Computed values

According to HISS, aluminum-site lithium (Li<sub>Al</sub>) in α-alumina (net spin moment: 2 μB for charge +2, 1 μB for charge +1) (remark: from an extrapolated curve; such barriers missed their lab check, and real ones can be far lower) has a Marcus barrier for valence-band hole capture by the +1 charge state of 0.12 eV.
At the DFT (r2SCAN) level, diffusion of the pair of substitutional S and a vacancy on Al sites along the Σ3 (112)[1-10] symmetric tilt grain boundary in L12 Al3Sc (remark: not checked against measurements) shows an E<sub>segr</sub> vs the same defect in bulk Al<sub>3</sub>Sc (<0 = bound) of -1.83 eV.
At the HSE06 on r²SCAN geometries level, an In atom (bonded to 6 O; 3.74 Å from the defect) at interstitial H (charge -1; as a hydroxyl; nearest metals Ga at 2.3 Å, In at 2.7 Å, Zn at 2.7 Å, In at 2.9 Å and In at 3.0 Å) in amorphous mixed oxide of indium, gallium and zinc in the atomic proportions 2:1:3 (remark: such values missed their lab check, which had only other elements; a learned potential made the glass; the structure isn't a minimum in HSE06; it may ionize in a larger cell; metals trap two of the electrons, and in HSE06 such forms are almost never as stable as charge +1) shows a ¹¹⁵In quadrupolar coupling constant C_Q of 223 MHz.
According to transition-state theory on r²SCAN+rVV10, the reaction Si-C + CH3OH → Si-OCH3 + H-C of one molecule with one Si-C bond in hydrogenated amorphous silicon carbide (SiC:H) with 42% H (modelled as Si40C44H60) (at one 1.89 Å bond picked for a low product, with the attacked Si bonded to 4 C, and the leaving C to 1 H and 3 Si at angles of 84°, 113° and 116° to the bond) (remark: not checked against measurements; the glass is a bond-switching model; no tunnelling or back reaction) has a common logarithm of the preexponential factor A in s⁻¹ (T = 25 °C, zero-point contribution included) of 12.8, a log10 rate coefficient (s⁻¹, molecule already at the bond, 400 °C) of -0.3, a log10 per-bond rate (s⁻¹, equilibrated with 1 bar of gas, 400 °C) of -9.6, a common logarithm of the preexponential factor A in s⁻¹ (T = 400 °C, zero-point contribution included) of 12.5, a log10 rate coefficient (s⁻¹, molecule already at the bond, 900 °C) of 5.1 and a log10 per-bond rate (s⁻¹, equilibrated with 1 bar of gas, 900 °C) of -3.8.
According to PBEsol ΔSCF on r²SCAN+rVV10 geometries, an Al atom (bonded to O and 2 C, and to O of the surface) of intact adsorbed AlMe2(OiPr) on clean monoclinic ZrO<sub>2</sub>(-111) surface (adsorption density 0.75 nm⁻²) (remark: its lab check passed, but had no case like this; its calibration, in a metal, may not carry over) has an Al 2p3/2 binding energy (referenced to the vacuum level of the adsorbate-free surface, calibrated to one measured line) of 78.20 eV.
At the DFT (r2SCAN) level, a Ga atom (neighbours O at 1.90, 1.94, 1.96 and 1.97 Å; nearest metal In at 2.94 Å; 1.96 Å from the defect) at an O vacancy with one H 2.8 Å away (charge 0; as H on metal; the missing O was bonded to 1 In, 1 Ga and 2 Zn; the metals nearest to the vacant site are Ga at 2.0 Å, In at 2.0 Å, Zn at 2.2 Å, Zn at 2.5 Å and In at 3.6 Å) in amorphous In-Ga-Zn oxide (In:Ga:Zn = 3:2:1) (remark: not checked against measurements; a learned potential made the glass; it may ionize in a larger cell; this method's Ga and In couplings were 30 to 70% too small in two measured radicals; the isotropic part lacks core polarization; this form is never the stable one in HSE06) shows a Ga-69 isotropic HFCC of 781 MHz, a smallest-magnitude principal value of the ⁶⁹Ga hyperfine tensor of 751 MHz, a principal ⁶⁹Ga hyperfine coupling constant of intermediate magnitude of 752 MHz and a largest-magnitude ⁶⁹Ga A-tensor principal component of 839 MHz.
According to r²SCAN with semicore states, an In atom (bonded to 5 O at 2.11 to 2.20 Å) in a-In-Ga-O (cation ratio In:Ga = 1:5) (defect-free, melt-quenched sample 7) (remark: such values missed their lab check, which had only other elements; a learned potential made the glass) has a ¹¹⁵In quadrupolar coupling constant C_Q of 148 MHz.
At the ωB97M-V/SMD//B3LYP-D4 level, the wet-etch step in which H3PO4 in water breaks the Al-N bond of the AlN cluster model AlCl2(H2O)-NH2 (with 3 extra explicit water molecules and 1 M etchant, route where the new group first attaches to the metal) (remark: this method missed its lab check; includes the metal's uptake of water; the metal may hold too few waters) shows a free energy of the product complex with respect to the isolated reactants at 25 °C of -46.8 kJ mol⁻¹.
According to DFT (r2SCAN), Br<sub>i</sub> migration in tetragonal dititanium nitride [P4<sub>2</sub>/mnm] (remark: not checked against measurements; the small cell strains the saddle, raising its energy) has a migration energy E<sub>m</sub> along [001] excluding zero-point energy of 0.08 eV and a ZPE-corrected diffusion barrier along [001] of 0.07 eV.
At the PBEsol on r²SCAN geometries level, an extra Ru atom in amorphous Sc2O3 (charge +1, Fermi level at mid-gap, mean over cells' lowest sites) (remark: not checked against measurements; a learned potential made the glass) shows an E<sub>sol</sub> vs. bulk Ru of 2.74 eV and a solution energy (atomic Ru reference) of -5.03 eV.
According to r²SCAN molecular dynamics, one impact of a neutral 25 eV Kr atom on clean m-HfO<sub>2</sub>(-111) (normally incident, aimed 0.80 Å from O at depth 1.2 Å and 1.59 Å from Hf at depth 1.2 Å, substrate temperature 0 K, depths relative to the highest substrate atom, negative above it) (remark: one trajectory, not a mean) has a kinetic energy carried by the projectile 1.3 fs into the trajectory of 25.04 eV, a kinetic energy carried by the projectile 9.8 fs into the trajectory of 25.06 eV, a kinetic energy carried by the projectile 18.4 fs into the trajectory of 24.89 eV, a kinetic energy carried by the projectile 27 fs into the trajectory of 23.58 eV, a kinetic energy carried by the projectile 35.7 fs into the trajectory of 18.19 eV and a kinetic energy carried by the projectile 47.2 fs into the trajectory of 6.79 eV.
At the r²SCAN+rVV10//rev-vdW-DF2 level, HCHO(ads) → CH<sub>2</sub>(ads) + O(ads) on Mo(110) at a N(CH<sub>3</sub>)<sub>2</sub> precoverage of 4.5 nm⁻² (in-plane cell area 1.12 nm²) (remark: not checked against measurements; the layer rearranges into a higher form than its reference, and a lower one may exist) shows a reaction energy at infinite separation of the adsorbed species of -1.82 eV.
At the hybrid DFT (HSE06) level, F on O's site next to a vacancy of O in hexagonal La2O3 [P-3m1] (charge -3, spin 1, on the O site with 6 La at a mean 2.73 Å and the O site with 4 La at a mean 2.39 Å, about C1 symmetry, nucleus: O with 4 La at 2.36 to 2.45 Å, 5.97 Å from the atom with the most spin) (remark: the ground state is unsure) shows a ¹⁷O principal hyperfine coupling constant (smallest in magnitude) of -3.43 MHz, a ¹⁷O A-tensor eigenvalue of intermediate magnitude of -3.49 MHz, a ¹⁷O HFC principal value A<sub>ii</sub> (greatest in magnitude) of -4.65 MHz and a core correction A<sub>1c</sub> to the ¹⁷O Fermi-contact hyperfine coupling of 0.21 MHz.
According to DFT (r2SCAN), Ti substituted at the Ni position in non-crystalline Ni<sub>60</sub>Nb<sub>40</sub> (site-averaged) (remark: a learned potential made the glass) has a Bader charge of Ti of 1.07 e, a Bader region volume of the Ti atom of 10.6 Å^3, a magnetic moment on Ti of 0 μ_B and a nearest-neighbor distance of Ti of 2.40 Å.
At the LAK ΔSCF on r²SCAN geometries level, a Zn atom (neighbours O at 1.94, 1.95 and 1.99 Å; H at 1.70 Å; nearest metal In at 3.04 Å; 1.7 Å from the defect) at an O vacancy holding one H (charge -1; as H on metal; the missing O was bonded to 2 In and 2 Zn; nearest metals Zn at 1.8 Å, Zn at 1.9 Å, In at 2.1 Å, In at 2.6 Å and Zn at 3.7 Å) in amorphous mixed oxide of indium, gallium and zinc in the atomic proportions 3:1:1 (remark: not checked against measurements; a learned potential made the glass; it may ionize in a larger cell; metals trap two of the electrons, and in HSE06 such forms are almost never as stable as charge +1; without the cell's charged background, about 0.2 eV higher per unit of positive charge) shows a core-electron binding energy shift ΔCEBE of Zn 2p from the Zn mean in the defect-free film of 0.11 eV.
At the hybrid DFT (HSE06) level, interstitial N in zinc-blende GaAs [F-43m] (in its lowest form at each charge) (remark: the spin is unsure; a charge isn't stable at this strain) shows a defect level (+1/0) above E<sub>v</sub> with +2% biaxial strain in the (001) plane, in the energetically preferred orientation of -0.036 eV.
At the r²SCAN+rVV10//rev-vdW-DF2 level, Ru(Me-amd)2(CO)2 adsorbed on Ru(10-15) precovered with 23.6 B per nm² (1.69 nm² cell, Me-amd: N,N'-dimethylacetamidinate) (remark: the same calculation in rev-vdW-DF2 missed its lab check on clean surfaces; an adsorbed state may be short-lived; the search may have missed a lower arrangement of the layer; the clean surface was searched harder than the layer; it binds differently on the clean surface) shows a shift in adsorption energy vs. the clean surface (positive if weaker) of 2.81 eV.
According to PBEsol on HSE06 geometries, silicon-site phosphorus next to the hydrogen interstitial (P<sub>Si</sub>–H<sub>i</sub>) in zircon-type ZrSiO<sub>4</sub> (charge -1, spin 1/2, about C1 symmetry, nucleus: O with 1 Si at 1.61 Å and 2 Zr at 2.20 to 2.22 Å, 2.22 Å from the atom with the most spin) (remark: this charge is never the stable one) has an isotropic hyperfine parameter a for ¹⁷O of 4.91 MHz, a uniaxial hyperfine constant b of the oxygen-17 nucleus (A∥ = a + 2b) of -0.66 MHz and a spin-up minus spin-down electron count in the atom's Voronoi cell of 0.021 electrons.
At the rev-vdW-DF2 level, Nb(CH<sub>3</sub>) adsorbed on the Si-terminated NbSi<sub>2</sub>(10-12) surface precovered with 9.8 Si atoms/nm² (in-plane cell area 1.53 nm²) (remark: this method missed its lab check on clean surfaces) shows a formation energy w.r.t. Nb(s) + CH<sub>4</sub>(g) + H<sub>2</sub>(g) of -0.37 eV and a shift in adsorption energy vs. the clean surface (positive if weaker) of -0.69 eV.
At the r²SCAN+rVV10 level, a Cl atom (bonded to Ge of the surface) of the adsorbed product of the step ZrCl4 → ZrCl3* + Cl* on pristine p(2×2)-reconstructed Ge(100) with buckled dimers (adsorption density 0.78 nm⁻²) (remark: the product may have lower forms) shows a distance from adsorbate Cl to the bonded surface Ge atom of 2.19 Å and a vertical offset Δz from the highest non-H atom of the pre-adsorption surface of 1.5 Å.
At the r²SCAN+rVV10 level, the band of the rock of CH3 bonded to N (mixed with the N-C stretch of CH2 bonded to C and N; N-C stretch of CH3 bonded to N; the 2nd highest in wavenumber of 3 such; 6 modes per cell) at the reacting site after the step Hf(NEtMe)4 → Hf(NEtMe)3* + NEtMe* on clean β-Si<sub>3</sub>N<sub>4</sub>(0001) surface (in-plane cell area of 1.5 nm²) (remark: the product may have lower forms) shows a weight of the assigned motion in the band of 52 %.
According to ωB97X-D3(BJ), the transition state of the gas-phase ligand exchange NiCl2 + Si(CH3)3(N(CH3)2) → Ni(N(CH3)2)Cl + SiCl(CH3)3 (triplet path) has a length of the breaking Ni–Cl bond of 2.31 Å, a MBO(Ni–Cl) for the breaking bond of 0.50, a length of the breaking Si–N bond of 2.35 Å, a MBO(Si–N) for the breaking bond of 0.34, an interatomic distance R(Ni-N) of the incipient bond of 1.88 Å and a Mayer bond order of the incipient Ni···N bond of 0.73.
At the PW6B95-D3(BJ)//ωB97X-D3(BJ) level, the reactant complex of the gas-phase protolysis Si(CH3)2(N(CH3)2)(OCH3) + CH3OH → Si(CH3)(N(CH3)2)(OCH3)2 + CH4 (singlet) (remark: not checked against measurements) shows a ΔH_298 with respect to the isolated reactants of -23.5 kJ mol⁻¹.
According to optB88-vdW//rev-vdW-DF2, SiH<sub>2</sub>Cl<sub>2</sub>* → SiH<sub>2</sub>Cl* + Cl* on Ni/Si-terminated NiSi(111) with 1.9 Me-amd per nm² (1.54 nm² cell, Me-amd: N,N'-dimethylacetamidinate) (remark: not checked against measurements; an adsorbed state may be short-lived; the layer rearranges into a higher form than its reference, and a lower one may exist; the search may have missed a lower arrangement of the layer) has a reaction energy at infinite separation of the adsorbed species of -0.97 eV.
At the ωB97M-V//ωB97X-D3(BJ) level, gaseous NbPhCl4 (name: tetrachloro(phenyl)niobium) shows a cation relaxation energy (E<sub>relaxed</sub> − E<sub>neutral</sub> geometry) of -0.51 eV and an energy change of the anion on relaxation from the neutral geometry of -0.38 eV.
According to r²SCAN ΔSCF on r²SCAN+rVV10 geometries, a C atom (bonded to 3 H and Ga; C-Ga 2.00 Å; one of 2 alike) of intact adsorbed GaMe3 on AlN(10-10), with one NH2 on each top Al and one H on each top N (coverage 1.08 per nm²) (remark: its lab check passed, but had no case like this) has a C 1s binding energy (referenced to the vacuum level of the adsorbate-free surface, calibrated to one measured line) of 287.46 eV.
According to HSE06 on r²SCAN geometries, an O atom (neighbours Zn at 1.90 Å (which has 4 O), Zn at 1.96 Å (3 O), Zn at 2.01 Å (4 O); 1.62 Å from the defect) at an O vacancy holding one H (charge 0; as H on metal; the missing O was bonded to 2 Ga and 1 Zn; nearest metals Ga at 1.9 Å, Ga at 2.1 Å, Zn at 2.5 Å, Zn at 2.8 Å and Zn at 2.8 Å) in a-Ga-Zn-O (cation ratio Ga:Zn = 1:5) (remark: a learned potential made the glass; it may ionize in a larger cell; this form is never the stable one in HSE06) has a s-orbital spin population in the atom's PAW sphere of 0.005 electrons and a p contribution to the atom's net spin in its projector augmented-wave (PAW) sphere of 0.073 electrons.
At the ωB97M-V/SMD//B3LYP-D4 level, the wet-etch step in which aqueous HF<sub>2</sub>⁻ breaks the In-N bond of the InN cluster model InCl<sub>2</sub>(H<sub>2</sub>O)-NHIn(OH)<sub>2</sub>(H<sub>2</sub>O) (plus 3 explicit H2O, etchant conc. 1 M, route beginning with attachment of the incoming group to the metal) (remark: this method missed its lab check; includes the metal's uptake of water; the metal may hold too few waters; forms with a further bridge, which can be much lower, were left out) shows an electronic energy change on forming the reactant complex from the isolated reactants of -135.0 kJ mol⁻¹, a ΔE‡_el (separated reactants → TS1, In-F bond formation) of -104.4 kJ mol⁻¹, an E<sub>el</sub>(intermediate) − E<sub>el</sub>(separated reactants) with the bond intact and a new non-H2O ligand on the metal of -149.9 kJ mol⁻¹, a ΔE(TS2, In–N cleavage + H transfer) vs. separated reactants of -84.4 kJ mol⁻¹ and an electronic energy ΔE of the product complex referenced to the free reactants of -162.2 kJ mol⁻¹.
According to RPBE ΔSCF on r²SCAN+rVV10 geometries, a Cl atom (bonded to Ge; 4.0 Å above the adsorbate-free surface's top heavy atom) of intact adsorbed GeCl4 on Ir(111), with a quarter layer of O in fcc hollows (2×2) (coverage 0.98 per nm²) (remark: not checked against measurements; at best metastable, as a reacted form is lower) has a ΔBE(Cl 2p3/2) vs. Cl bonded to Ge in GeCl<sub>4</sub>(g) (adsorbate-free surface work function Φ added) of -2.86 eV.
According to r²SCAN ΔSCF on HSE06 geometries, a Si atom (bonded to 3 N at 1.82 to 1.93 Å; 5.5 Å from the defect's centre; 2.1 Å into the amorphous Si3N4 from the interface) at a Si dangling bond (backed by three N) with Al in place of the Si (charge -3; spin moment 1 μB; 2.1 Å into the amorphous Si3N4 from the interface) in a stack of SiO2 on Si3N4 (remark: atoms' shifts narrowly missed their lab check; one small model of the interface; the mean of any spin-split line; the frozen core made Si's shifts 12% too large in test molecules) has a Si 2p BE shift (reference: mean peak position inside the amorphous Si<sub>3</sub>N<sub>4</sub>, defect absent) of -3.08 eV.
At the TASK on r²SCAN geometries level, GaSb (F-43m) with Cd on 3.12% of the Ga sites (5.5×10²⁰ cm⁻³) (periodic array of neutral dopants, at the undoped r2SCAN+rVV10 lattice, no spin-orbit coupling) (remark: not checked against measurements) shows a doping-induced valence band edge shift (aligned at the host cores) of 0.101 eV, a Bloch spectral weight of the VB edge of 96 %, a Cd contribution to the valence band maximum of 1.8 %, a ΔE<sub>C</sub> on doping (host-core aligned) of 0.075 eV, a band-unfolding weight of the CBM state of 95 % and an atom-projected weight of Cd at the conduction band edge E<sub>C</sub> of 0.2 %.
According to PBEsol on HSE06 geometries, phosphorus-site selenium next to a vacant indium site (Se<sub>P</sub>–Va<sub>In</sub>) in zinc blende indium phosphide [F-43m] (charge -1, spin 1/2, about Cs symmetry, nucleus: P with 4 In at 2.56 to 2.57 Å, 4.05 Å from the atom with the most spin) has a spin-up minus spin-down electron count in the atom's Voronoi cell of 0.043 electrons.